vacancy-ordered double perovskite Rb2SeBr6, +1.2% [111] uniaxial strain by TASK -> hole conductivity effective mass (directional harmonic mean) 2.255 m_0
Cd2 S5 Te1 Zn4 in P3, biaxial ε_∥ = -1.5%, (0001) plane by PBEsol -> hole conductivity effective mass (directional harmonic mean) 0.348 m_0, energy relative to the unstrained structure 4.479 meV per atom, mean biaxial stress (tension positive) -1.926 GPa
Al2 S2 Se3 in Cm, -1% [010] uniaxial strain by r2SCAN -> hole conductivity effective mass (directional harmonic mean) 2.167 m_0, energy relative to the unstrained structure 0.748 meV per atom, uniaxial stress (tension positive) -0.973 GPa
S6 Sn1 Ti1 Zr1 in R3 by rev-vdW-DF2 (remark: doubtful: the gap is so narrow that the bands may be inverted) -> hole conductivity effective mass (directional harmonic mean) 0.644 m_0